Computed values

Formula; Space group; Case; Functional; Remark; Result; observed
Si7C; P-43m; -; PET-OMat-S (machine-learned potential); -; V/N 18 Å3/atom; -
LaScAl2O6; R32; -; hybrid DFT (HSE06); -; calculated minimum vertical band gap 5.524 eV; -
HfGeO4; I-4m2; on the lattice of HfSiO4; DFT-LDA; -; static dielectric constant 10; -
lutetium orthoaluminate; R32; -; DFT-LDA; -; "mass per unit volume 7.749 g/cm3; mean distance to the closest neighbouring atom 1.978 Å; lattice parameter along the a axis 5.215 Å; unit cell dimension c 13.64 Å; avg. NN distance at the Lu site (6 neighbors) 2.196 Å"; LuAlO3 (Pnma): density = 8.4 g/cm³ (298 K, Ce-activated)
manganese monotelluride; P6₃/mmc; -; DFT (PBEsol); "not the ground state; doubtful"; "DOS within ~0.2 eV of EF 1.005 states/eV per atom; mean Fermi speed 3.385 10⁵ m/s; spin polarization near the Fermi level -35.11 %"; -
CuNi; P6̄m2; at 2.5 GPa; DFT (PBE); doubtful; net magnetization 0.1 Bohr magnetons per atom; -
AlB₂Co₃; P6₄22; -; DFT (PBE); -; ΔHf -0.3 eV atom⁻¹; -
Al₃NiRhRu; P4mm; -; DFT (PBEsol); -; "DOS within ~0.2 eV of EF 0.281 states/eV per atom; direction-averaged Drude plasma frequency 4.381 eV; in-plane Drude plasma frequency 4.618 eV; directionally averaged resistivity–mean free path product 16.30 10⁻¹⁶ Ω m²; bulk resistivity × MFP, basal plane 13.81 10⁻¹⁶ Ω m²; bulk resistivity × MFP, c direction 25.50 10⁻¹⁶ Ω m²"; -